We ran r2SCAN+rVV10 on monoclinic InNbO4(110) with a cubic VRh3(110) overlayer (remark: this method failed a lab check: work of separation) and found that its work of separation is 2.53 J/m².
When a hexagonal Nb4AlC3(0001)/hexagonal CdS(0001)A stack is calculated with r2SCAN+rVV10 with HSE06 band edges (remark: this method failed a lab check: a barrier's change between two metals on one substrate), the electron barrier is 0.369 eV and the hole barrier is 1.82 eV.